Q: What does RPBE at r²SCAN's lattice give for the Va_Si–F_i complex in 4H-SiC (4H host, defect with charge -3 and Cs point-group symmetry)?
A: The d(F–C) at the defect is 1.421 Å.

Q: What does r²SCAN+rVV10 give for an F atom (bonded to C; one of 7 alike) of intact adsorbed octafluorocyclobutane on bare anatase TiO2(101) (coverage 0.86 per nm²)?
A: The F–C bond length is 1.33 Å and the z coordinate relative to the highest non-hydrogen atom of the slab without adsorbate is 4.9 Å.

Task: estimate the r²SCAN+rVV10 result for an F atom (in C2F3O2; bonded to C; one of 3 alike) of reacted CF3COOH (split into C2F3O2 (on Zr) and H (on O)) on clean m-ZrO2(-111) (surface coverage 0.75 nm⁻²) (remark: other products may be lower).
Answer: F–C bond length 1.33 Å and z coordinate relative to the highest non-hydrogen atom of the slab without adsorbate 2.6 Å